Q: What does LDA give for zinc-blende SiGe?
A: The calculated lowest direct bandgap is 1.714 eV.

Q: What does HSEsol give for TiSi2O6 (space group C222, no. 21) (uniaxially strained by -2.4% along [010])?
A: The calculated lowest direct bandgap is 5.952 eV.

Task: estimate the HSE06+D3(BJ)-ATM result for In2GaAlO6 (space group P-6m2, no. 187) (uniaxially strained by +3% along [11-20]).
Answer: calculated lowest direct bandgap 4.022 eV

Q: What does r2SCAN give for MgS (space group F-43m)?
A: The calculated lowest direct bandgap is 4.155 eV.